crystal; method; remark; Schottky barrier to the conduction band [eV]; Schottky barrier to the valence band [eV]
Mg (101̄0)/FeSi₂ (110) stack; r2SCAN+rVV10 with HSE06 band edges; this method failed a lab check: a barrier's change between two metals on one substrate; 1.12; 0.500
Cu (111)/CaSe (100) stack; r2SCAN+rVV10 with HSE06 band edges; this method failed a lab check: a barrier's change between two metals on one substrate; 0.869; 1.98
Immm Nb3B4(001) on F-43m YNiBi(100); r2SCAN+rVV10 with HSE06 band edges; this method failed a lab check: a barrier's change between two metals on one substrate; 0.0817; 0.137
ZrSi₂/Ga₂AsSb (110) interface; r2SCAN with HSE06 band edges; "this method failed a lab check: a barrier's change between two contacts on one III–V crystal; this method failed a lab check: a barrier's change between two nitrides or other such compounds on Si or Ge"; -0.0699; 0.481